r2SCAN+rVV10 run on (101)-oriented alpha-cristobalite SiO2 with 4.9 Q3 Si-OH surface sites per nm², loss peak (mostly the O-H stretch of weakly hydrogen-bonded OH bonded to Si; the higher in wavenumber of 2 such) in the infrared difference spectrum (after less before, reacting groups only, field normal to the surface, 20 cm-1 line width) of the step O-H* + HfCp(NMe2)3 → O-Hf(C5H5)(NMe2)2* + HNMe2, cell area 1.6 nm² (remark: such values missed their lab check in r2SCAN+rVV10; the product may have lower forms) finished: harmonic frequency ω = 3773 cm^-1